Computed values

Formula, Functional, Remark, Dissociation energy at 0 K [eV]
bond cleavage in isolated ZnCl(OH)⁻ giving ZnCl⁻ + OH, ωB97M-V//ωB97X-D3(BJ), not checked against measurements, 2.64
gas-phase dissociation ZrCl(OMe)⁺ → Zr(OMe) + Cl⁺, ωB97M-V//ωB97X-D3(BJ), not checked against measurements, 11.66
gas-phase dissociation Nb(O)Me3⁻ → Nb(O)Me2 + CH3⁻, ωB97M-V//ωB97X-D3(BJ), not checked against measurements, 3.76
gas-phase dissociation HfCl2(OMe)2⁺ → HfCl2(OMe) + OCH3⁺ (rearranged), ωB97M-V//ωB97X-D3(BJ), not checked against measurements, 2.33